DFT results

1. tetragonal La2Pd3AuSi4 [P-4m2, tetragonal], 197Au Mössbauer effect: r2SCAN nuclear quadrupole splitting of Au -0.88 mm/s, principal EFG component Vzz at the Au site -8.30 ×10²¹ V/m², ηQ(Au) 0.00
2. Hf2Ir3Al9 [Cmcm]: r2SCAN principal EFG component Vzz at the Hf site -5.19 ×10²¹ V/m², unsigned quadrupole coupling constant (QCC) of Hf 423 MHz, frequency of the uppermost Hf NQR line 90.2 MHz
3. α-SrCN2, substitutional silicon impurity at the nitrogen site (SiN), Wyckoff 4c, x = 0.42, y = 0.25, z = 0.32: r²SCAN with HSE06 band edges (0/−1) CTL above the VBM 2.55 eV, (0/−1) CTL below the CBM 2.28 eV
4. tetragonal TaVPt2 [P4/mmm, tetragonal]: r2SCAN principal EFG component Vzz at the Ta site -1.14 ×10²¹ V/m², ηQ(Ta) 0.00, unsigned quadrupole coupling constant (QCC) of Ta 87.4 MHz, frequency of the uppermost Ta NQR line 18.7 MHz